Simulation summary

HSE12 run on MgCd₂Nd (Fm3̄m) finished: ΔH_mix relative to Mg₃Nd (Fm3̄m) and Cd₃Nd (Fm3̄m) = -56.65 meV per atom